DFT results

*CHCHCCHC → *CHCHCCC + *H on the Co/Si-terminated CoSi$_{2}$(110) facet
functional: optB88-vdW//rev-vdW-DF2
remark: not checked against measurements
reaction energy with each species adsorbed separately: 0.56 eV

dissociation of adsorbed Si$_{3}$H$_{8}$ into adsorbed SiH$_{3}$SiH$_{2}$SiH$_{2}$ and H on CH$_{2}$CHCH$_{2}$-precovered Ni/Si-terminated NiSi(111) (1.7 CH$_{2}$CHCH$_{2}$/nm²), 1.16 nm² cell
functional: rev-vdW-DF2
remark: not checked against measurements
reaction energy with each species adsorbed separately: -1.23 eV